Computed values

[r²SCANh] RhVO4 (P2_1): formation energy per atom = -1.87 eV/atom
[HSE06] Bi13O20 (I23) (remark: the magnetic order is undecided): largest site-resolved magnetic moment = 0.20 μ_B, μ0M = 0.02 T